Computed values

We ran HSE06 hybrid DFT on Zr2AlN [No. 194] and found that its net magnetic moment is 0.0 μB/atom. When the (100) surface of Ba3SbI3 [Pm-3m] is calculated with r2SCAN meta-GGA (remark: perhaps lowered by a distortion), the surface energy is 0.3 J/m2.